Computed values

Within PBEsol on rescaled r²SCAN geometries (VASP), Zr_Al at the (111) CTB in Al (Fm$\bar{3}$m, #225) (referenced to the corresponding site in the bulk crystal) (remark: not checked against measurements; the reference site may not be converged) is found to have a segregation energy in a hexagonally stacked layer 0.0 Å from the fault centre of -0.056 eV and a site energy at 2.3 Å from the fault center (cubic stacking) of 0.022 eV.